First-principles data

tetragonal Ag6GeSO8 [I41/amd], Pb_Ag center (4-fold site), 1 in every 12 substituted by r2SCAN -> substitution energy -1.39 eV
Cd2HgSe2Te [P3m1], S substituting for Te, 1 in 4 by r2SCAN -> substitution energy -0.27 eV
wolframite-type MgWO4 [P2/c], Rh substituting for Mg, 1 in 4 by vdW-DF-cx (remark: doubtful: it includes the strain energy of another functional's geometry) -> substitution energy 6.00 eV
hexagonal Nb3NiSe6 [P6322], Co_Ni center, 1 in every 4 substituted by PET-OMat-S (machine-learned potential) (remark: not the ground state) -> substitution energy 0.01 eV
tetragonal HfNi2Si2 [I4/mmm], As_Si center, 1 in every 18 substituted by PBEsol -> substitution energy 0.69 eV
tetragonal YZr4N4 [I4/m], C_N center, 1 in every 16 substituted by MACE-MPA-0 (machine-learned potential) -> substitution energy 1.69 eV
monoclinic Sc4InAlN6 [P2/m], Cd_Al center, 1 in every 4 substituted by SG4 (remark: doubtful: it includes the strain energy of another functional's geometry) -> substitution energy 4.23 eV
rocksalt cadmium sulfide [Fm-3m], Sc_Cd center, 1 in every 16 substituted by PET-OMat-S+D3(BJ) (machine-learned potential) -> substitution energy -3.26 eV
rhombohedral RbInBiH [R3m], Sb_Bi center, 1 in every 8 substituted by r2SCAN -> substitution energy -0.28 eV
orthorhombic zinc silicon nitride [Pna21], Ag_Zn center, 1 in every 8 substituted by SevenNet-0 (machine-learned potential) -> substitution energy 2.90 eV
monoclinic FeCo2NiB4 [Pm], Ga_B center (site 3 of 4), 1 in every 16 substituted by r2SCAN -> substitution energy 2.83 eV
anatase TiO2 [I41/amd], P substituting for O, 1 in 20 by r2SCAN -> substitution energy 7.36 eV
monoclinic MoAl4 [Cm], Bi_Mo center (11-fold site), 1 in every 6 substituted by HSE06 -> substitution energy 3.99 eV
L12 PtNi3 [Pm-3m], Ta substituting for Ni, 1 in 24 by SevenNet-l3i5 (machine-learned potential) -> substitution energy -1.79 eV
TaSi2C3 [Cm], Hf substituting for Ta (site 2 of 2), 1 in 6 by LDA (remark: doubtful: it includes the strain energy of another functional's geometry) -> substitution energy -0.75 eV
tetragonal Zr2NbSi2 [P4/mbm], Mn_Nb center, 1 in every 6 substituted by PBEsol -> substitution energy 1.16 eV
cubic aluminum nitride (AlN) [Fm-3m], Sb_Al center, 1 in every 27 substituted by OFR2 -> substitution energy 8.90 eV
W3S4Te2 [Cm], V substituting for W (next to 5 S and 1 Te), 1 in 9 by r2SCAN+D3(BJ) -> substitution energy -0.42 eV
cubic V6GeSb [Pm-3], Zn_Ge center, 1 in every 4 substituted by AM05 (remark: doubtful: it includes the strain energy of another functional's geometry) -> substitution energy 1.83 eV
rhombohedral La8As4PSe3 [R-3m], Y_La center (next to 3 As and 3 Se), 1 in every 16 substituted by PBEsol -> substitution energy 0.16 eV
orthorhombic Cu2HgSiS4 [Pmn21], Fe_Cu center, 1 in every 8 substituted by PET-OMat-S (machine-learned potential) -> substitution energy 0.83 eV
orthorhombic ordered W0.5Mo0.5SSe [Pmn21], Nb_W center, 1 in every 4 substituted by LDA (remark: doubtful: it includes the strain energy of another functional's geometry) -> substitution energy -0.70 eV
2H-tantalum disulfide, Si_S center, 1 in every 16 substituted by vdW-DF3-opt1 (remark: doubtful: it includes the strain energy of another functional's geometry) -> substitution energy 3.07 eV
cubic ZrNi4In [F-43m], Cd_In center, 1 in every 4 substituted by rev-vdW-DF2 (remark: doubtful: it includes the strain energy of another functional's geometry) -> substitution energy 0.09 eV
Nb3Ni [Pm-3n], Cu substituting for Ni, 1 in 8 by HSE06 -> substitution energy 0.58 eV
AuInBi [P3m1], Sn substituting for In (site 1 of 3), 1 in 12 by HSE06 (remark: doubtful: it includes the strain energy of another functional's geometry) -> substitution energy 0.24 eV
GeSi3 [P-4m2], In substituting for Ge (site 1 of 2), 1 in 12 by PBEsol -> substitution energy 1.19 eV
cubic triiron aluminide (Fe3Al) [Fm-3m], As_Fe center (next to 8 Fe), 1 in every 24 substituted by PBEsol -> substitution energy 0.22 eV
AlB4P3As2 [R3m], O substituting for P (site 1 of 3), 1 in 12 by r2SCAN -> substitution energy -0.23 eV
HfSn4SSe9, P_Se center (site 2 of 9) in a sheet, 1 in every 18 substituted by r2SCAN -> substitution energy 2.36 eV
Mo3Al8 [C2/m], Au substituting for Al (site 4 of 4), 1 in 24 by optB88-vdW (remark: doubtful: it includes the strain energy of another functional's geometry) -> substitution energy 1.52 eV
rhombohedral ordered ZnIn1.5Al0.5O4 [R-3m], Pb_In center, 1 in every 6 substituted by PBEsol -> substitution energy 2.69 eV